Compound; Symmetry; Theory; Remark; Result
ZnMn2F6; P42/mnm; r²SCAN+U; -; mean Mn spin magnetic moment including the spin polarization it induces 5 μB
Li2CoW2O8; P-1; r²SCAN+U; -; mean Co spin magnetic moment including the spin polarization it induces 3 μB
Y2CuGe4O12; P-1; r²SCAN+U; -; mean Cu spin magnetic moment including the spin polarization it induces 1 μB
AgCrSe2; R-3m; r2SCAN meta-GGA; -; mean Cr spin magnetic moment including the spin polarization it induces 3 μB
C10H14F6N2O4V2; P-1; r²SCAN+rVV10; -; mean V spin magnetic moment including the spin polarization it induces 1 μB
RbNb3VCl11; Pnma; r²SCAN+U; -; mean V spin magnetic moment including the spin polarization it induces 2 μB
K2NaFeO3; Cmme; r2SCAN meta-GGA; -; mean Fe spin magnetic moment including the spin polarization it induces 4.75 μB
CsLiMnCl4; P2_1/m; r²SCAN+U+rVV10; -; mean Mn spin magnetic moment including the spin polarization it induces 5 μB
Sc5Co2Te; I4/mcm; r2SCAN meta-GGA; -; mean Co spin magnetic moment including the spin polarization it induces 0.48 μB
Nb2FeNi3; P6_3/mmc; r2SCAN meta-GGA; -; mean Fe spin magnetic moment including the spin polarization it induces 4.06 μB
Sr3Tc2O7; I4/mmm; r2SCAN meta-GGA; -; mean Tc spin magnetic moment including the spin polarization it induces 2.58 μB
ZnMo2O4; Fd-3m; r2SCAN meta-GGA; -; mean Mo spin magnetic moment including the spin polarization it induces 2.5 μB
MnZr(BO3)2; R-3; r²SCAN+U; -; mean Mn spin magnetic moment including the spin polarization it induces 5 μB
AgMnF6; I4/mmm; r²SCAN+U; -; "mean Ag spin magnetic moment including the spin polarization it induces 1 μB; mean Mn spin magnetic moment including the spin polarization it induces 3 μB"
Sr4Ti3MoO12; C2/m; r²SCAN+U; -; mean Mo spin magnetic moment including the spin polarization it induces 2 μB
Cs2MgNiCl6; P-3m1; r²SCAN+U+rVV10; -; mean Ni spin magnetic moment including the spin polarization it induces 2 μB
K3LiIr2O9; P6_3/mmc; r2SCAN meta-GGA; -; mean Ir spin magnetic moment including the spin polarization it induces 1.61 μB
KCuVCl5; C2/c; r²SCAN+U; -; mean V spin magnetic moment including the spin polarization it induces 2 μB
Mg4MnN4; P-1; r2SCAN meta-GGA; -; mean Mn spin magnetic moment including the spin polarization it induces 3 μB
Cs2Cd3ScF12; R-3m; r2SCAN meta-GGA; -; mean Cd spin magnetic moment including the spin polarization it induces 0.10 μB
KMnScTe3; Cmcm; r2SCAN meta-GGA; -; mean Mn spin magnetic moment including the spin polarization it induces 4.85 μB
BaCoNb2O8; P-1; r²SCAN+U; -; mean Co spin magnetic moment including the spin polarization it induces 1 μB
TiVO4; C2221; r²SCAN+U; -; mean V spin magnetic moment including the spin polarization it induces 1 μB
AgRhIO6; P-31c; r2SCAN meta-GGA; -; mean Rh spin magnetic moment including the spin polarization it induces 0.94 μB
FeTh2Se5; C2/c; r2SCAN meta-GGA; -; mean Fe spin magnetic moment including the spin polarization it induces 3.83 μB
MnF4; P4_2/mnm; r²SCAN+U+rVV10; -; mean Mn spin magnetic moment including the spin polarization it induces 3 μB
NbV2Sb; P4_2/mmc; r2SCAN meta-GGA; With all its spins parallel, the crystal lies 3.4 meV per spin above this order in r2SCAN, which is far less than in the model. So its spins don't follow the model, and none of these values can be relied on; mean V spin magnetic moment including the spin polarization it induces 0.40 μB
Na2CdNiF6; P21/c; r²SCAN+U; -; mean Ni spin magnetic moment including the spin polarization it induces 2 μB
Na2Ni(SO4)2·4H2O; P2_1/c; r²SCAN+U; -; mean Ni spin magnetic moment including the spin polarization it induces 2 μB
Sr4FeSnO8; P4/mmm; r2SCAN meta-GGA; -; mean Fe spin magnetic moment including the spin polarization it induces 3.85 μB
C12H8Cl2MnN4; P2_1/c; r²SCAN+rVV10; -; mean Mn spin magnetic moment including the spin polarization it induces 5 μB
AgNiCrF6; P-31c; r²SCAN+U; -; "mean Ni spin magnetic moment including the spin polarization it induces 2 μB; mean Cr spin magnetic moment including the spin polarization it induces 3 μB"